Simulation summary

CeTiGe (I4/mmm); r2SCAN meta-GGA; net magnetic moment μ 1.01 μB per atom
LiMgOs$_{2}$O$_{8}$ (Cmmm); r2SCAN meta-GGA; net magnetic moment μ 0.00 μB per atom
clinosafflorite (CoAs$_{2}$); DFT (PBE); net magnetic moment μ 0.00 μB per atom
CaMg₂MnH₈ (calcium magnesium manganese hydride) (No. 164); r2SCAN meta-GGA (remark: the magnetic order is undecided); net magnetic moment μ 0.00 μB per atom
K$_{3}$Pb$_{4}$O$_{6}$ (R3); r2SCAN meta-GGA; net magnetic moment μ 0.00 μB per atom
Sr$_{4}$TeS$_{3}$ (R-3m); r²SCAN+rVV10; net magnetic moment μ 0.00 μB per atom
LaPdO3 (Pnma); DFT (PBE); net magnetic moment μ 0.00 μB per atom
ScMnCoRh (F-43m); r2SCAN meta-GGA; net magnetic moment μ 1.15 μB per atom